* Al1 C1 Ta2 (P6<sub>3</sub>/mmc, #194), Zn<sub>i</sub> diffusion: r2SCAN magnetic moment of Zn in the lowest-energy state 0 Bohr magnetons, defect relaxation volume in the ground state 9.8 Å³, d<sub>min</sub>(Zn-Al) in the lowest-energy configuration 2.27 angstrom, d<sub>min</sub>(Zn-Ta) in the lowest-energy configuration 2.80 angstrom
* Al1 C1 Ti2 (P6<sub>3</sub>/mmc, #194), vacancy-mediated migration of Zn, substituting for Al, as a complex with a vacant Al site: r2SCAN local magnetic moment on Zn in the transition state 0 Bohr magnetons, saddle-point relaxation volume 1.6 Å³, shortest Zn-Ti interatomic distance at the saddle point 2.85 angstrom, shortest Zn-Al interatomic distance at the saddle point 2.99 angstrom